{"formula": "Ba₁₀(PO₄)₆S(0001) slab", "sg": "P-3, no. 147", "case": "outermost layer Ba, subsurface 3 O, from the bulk band edges", "xc": "HSE06", "VBM depth below vacuum [eV]": 4.28}
{"formula": "sillenite bismuth silicon oxide(100) slab", "case": "outermost layer 2 O, subsurface 4 Bi, from the bulk band edges", "xc": "HSE06", "VBM depth below vacuum [eV]": 6.02}
{"formula": "Sr2GaNbO6", "sg": "I4/m", "case": "(101) surface, ending in half a plane of Ga over O, from the bulk band edges", "xc": "r2SCAN", "VBM depth below vacuum [eV]": 5.14}
{"formula": "CuMnCrO₄(110) slab", "sg": "Imma, no. 74", "case": "outermost layer a half-occupied layer of Cu, subsurface MnCrO₂, from the bulk band edges", "xc": "r2SCAN", "VBM depth below vacuum [eV]": 4.53}